w-aluminum nitride, Ta dopant on an Al site (TaAl), charge +1, spin 1/2, about Cs symmetry, nucleus: Al with 4 N at 1.87 to 1.91 Å, 3.03 Å from the atom with the most spin by HSE06 (remark: the isotropic part lacks core polarization) -> isotropic hyperfine parameter a for ²⁷Al 39.8 MHz, ²⁷Al anisotropic hyperfine constant b (A∥ = a + 2b) 1.14 MHz
sapphire (alumina), Zn–La defect pair (ZnAl–LaAl), charge 0, spin 1/2, about C1 symmetry, nucleus: Al with 6 O at 1.80 to 1.98 Å, 1.97 Å from the atom with the most spin by PBEsol on HSE06 geometries (remark: the isotropic part lacks core polarization) -> isotropic hyperfine parameter a for ²⁷Al -12.3 MHz, ²⁷Al anisotropic hyperfine constant b (A∥ = a + 2b) 0.66 MHz